Simulation summary

| crystal | space group | system | method | remark | result |
|---|---|---|---|---|---|
| MgCdZn2Te4 | No. 115 | - | PET-OMat-S (machine-learned potential) | - | lowest ω_opt(Γ) (< 0 if imaginary) 37.37 cm⁻¹; lattice thermal conductivity at 300 K, averaged over x, y and z 6.010 W/(m·K); lattice contribution to the thermal conductivity normal to the c axis at 300 K 6.689 W/(m·K); phonon thermal conductivity along the c-axis at 300 K 4.653 W/(m·K); isotropic average of the lattice thermal conductivity tensor at 300 K in the absence of isotopic disorder 6.169 W/(m·K) |
| Ba2V2Se2OF2 | No. 139 | - | r2SCAN meta-GGA | not the ground state | unit-cell parameter a 4.286 Å; c lattice constant 19.00 Å; density ρ 5.599 g/cm³; average distance from each atom to its closest neighbor 2.497 Å; shortest F–neighbor distance in the first coordination shell 2.638 Å; largest F–ligand distance in the first coordination shell 3.030 Å |
| Cd2SnO4 | No. 74 | cell parameters taken from Mg2SnO4 | PBE0 | - | theoretical minimum direct band gap 3.202 eV |
| YZrTe | No. 129 | cell parameters taken from ScZrTe | HSE06 hybrid DFT | - | theoretical band gap Eg 0.00 eV |
| InBiS2 | No. 12 | - | SevenNet-l3i5 (machine-learned potential) | - | bulk modulus K 50 GPa |
| Sr2CoCu | No. 160 | - | MACE-MPA-0 (machine-learned potential) | - | c44 6.72 GPa; Poisson's ratio from the Hill-averaged bulk and shear moduli 0.275; polycrystalline P-wave velocity 3.116 km s⁻¹; transverse sound velocity vt of the polycrystalline aggregate 1.735 km s⁻¹; Debye temperature (elastic) 184.3 K |
| Li3AgBr4 | No. 121 | - | SevenNet-0 (machine-learned potential) | - | c44 8.73 GPa; Poisson's ratio from the Hill-averaged bulk and shear moduli 0.372; polycrystalline P-wave velocity 2.943 km s⁻¹; transverse sound velocity vt of the polycrystalline aggregate 1.330 km s⁻¹; Debye temperature (elastic) 148.4 K |
| Tl2ICl | No. 38 | - | TASK | doubtful | directional harmonic mean hole mass ⟨1/mh*⟩⁻¹ 0.421 m_e |